Computed values

| Compound | Symmetry | Case | Method | Remark | Energy of formation [eV] |
|---|---|---|---|---|---|
| rhombohedral CsLaIn₂Br₆ | R3, rhombohedral | neutral V_In defect (site 1 of 2), 30-atom cell, chemical potentials of the pure elements | LDA | doubtful: it includes the strain energy of another functional's geometry | 1.19 |